Calculated properties

Na4Hf2Ge3O12 (R-3c)
functional: r²SCAN
vibrational free energy (50 K): 63 meV/atom
vibrational free energy (100 K): 60 meV/atom
vibrational free energy (200 K): 48 meV/atom
vibrational free energy (298 K): 27 meV/atom
vibrational free energy (600 K): -72 meV/atom
vibrational free energy (1000 K): -260 meV/atom

tetragonal Hf₂Ni₂InBi (I4̄2d, no. 122)
functional: r²SCAN
vibrational free energy (50 K): 28 meV/atom
vibrational free energy (100 K): 23 meV/atom
vibrational free energy (200 K): 3 meV/atom
vibrational free energy (298 K): -29 meV/atom
vibrational free energy (600 K): -169 meV/atom
vibrational free energy (1000 K): -415 meV/atom